Calculated properties

β-Si3N4(0001) with 6.0 OH and 6.0 NH per nm², carrying the product of O-H* + MoO2Br2 → O-MoO2Br* + HBr, reaction MoO2Br* + H2 → MoHO2* + HBr, simulation cell cross-section 1.50 nm² by r²SCAN+rVV10 (remark: the reference surface relaxed to a lower form; the slab has a lower form) → dTS(H–Br) of the bond formed in the reaction 1.63 angstrom, dTS(Mo–H) of the bond formed in the reaction 1.81 angstrom, transition-state distance of the cleaved H-H bond 1.10 angstrom, Mo–Br separation at the saddle point for the bond that breaks 2.94 angstrom, lower bound on ν_imag of the transition state 231 cm⁻¹, ZPE correction to ETS (reference: separated reactants) 0.08 eV